First-principles data

monoclinic NiCo2Se4, (001) facet, 5.3 Å film | DFT (PBEsol) | work function φ: 4.98 eV
In3Ga3SeTe5 (space group Cm, no. 8), Hg-for-Ga substitution (site 2 of 3), 1 in 9 | r2SCAN+rVV10 (remark: doubtful: it includes the strain energy of another functional's geometry) | energy of substitution: 1.11 eV
NbRu5Al4 (space group P4/mmm), (110) surface, 8.6 Å film | HSE06 hybrid DFT | density of electronic states g(E) within roughly 0.2 eV on either side of the Fermi level: 0.495 states/eV per atom
WPt3 (space group P63/mmc, no. 194) | OFR2 | density of electronic states g(E) within roughly 0.2 eV on either side of the Fermi level: 0.587 states/eV per atom
Te (space group Pm-3m, no. 221), (110) facet, 8.9 Å film | DFT-LDA | density of electronic states g(E) within roughly 0.2 eV on either side of the Fermi level: 0.712 states/eV per atom
InGa2Te2Se (space group Cm, no. 8) | PET-OMat-S+D3(BJ) (machine-learned potential) | volume: 30.0 Å3/atom
In3Ga5P4As4 (space group Cm, no. 8) | GW (G0W0@r2SCAN) | calculated energy gap: 1.26 eV
Sr2NiCu (space group P63/mmc, no. 194) | r2SCAN meta-GGA | a-axis length: 4.195 Å | lattice parameter c: 15.73 Å | mass density: 4.120 g/cm3 | ⟨d_NN⟩: 2.774 Å | minimum distance between any two atoms: 2.422 Å
SrCaAu2Sn2 (space group P-3m1, no. 164), (11-20) facet, 7.2 Å film | HSE06 hybrid DFT | work function φ: 3.81 eV
Ga3Al2N3P2 (space group R3m, no. 160) | PET-MAD-S 1.6 (machine-learned potential) | enthalpy of formation: -0.55 eV per atom
Mg2Pd5PtB (space group I4mm, no. 107) | optB86b-vdW | calculated energy gap: 0.00 eV
Ni4Cu3Al7 (space group Amm2) | r2SCAN+rVV10 | density of electronic states g(E) within roughly 0.4 eV on either side of the Fermi level: 0.262 states/eV per atom
La5Rh2Bi (space group Fmmm), Pb substituting for Bi, 1 in 4 | HSE06 hybrid DFT | calculated HOMO-LUMO energy gap ΔE_HL: 0.000 eV
Sc3InAl2N6 (space group Cm, no. 8) | r2SCAN meta-GGA | volume: 13.3 Å3/atom
GeSi5 (space group P21/m, no. 11) | HSE03 | calculated smallest direct gap: 1.102 eV
Mg6Pt5Au (space group P2/m, no. 10), Ca-for-Mg substitution (next to 2 Au, 4 Mg and 6 Pt), 1 in 12 | r2SCAN meta-GGA | a-axis length: 4.676 Å | b-axis length: 6.014 Å | lattice parameter c: 6.973 Å | avg. dopant–NN distance (12 neighbors): 2.915 Å | change in average atomic volume: 2.622 %